compound; symmetry; case; functional; result
InN2Y; #166; -; DFT-PBE; theoretical E_g^dir 1.696 eV
NbO6RuSr2; #87; uniaxial strain ε = -1% along [110]; DFT-PBEsol; "electronic DOS in a window of about ±0.2 eV centered on the Fermi energy 0.334 states/eV per atom; DOS spin polarization near E_F -71.86 %; maximum spin magnetic moment on a single atom 0.745 Bohr magnetons; strain energy E_s 1.198 meV atom⁻¹; axial stress under uniaxial loading (tensile positive) -3.080 GPa"
GeNi3Pd3Si2; #174; -; DFT-PBE; mean atomic volume 13 Å³ per atom
As2In5NP2; #160; -; PET-MAD-S 1.6 (machine-learned potential); mean atomic volume 25 Å³ per atom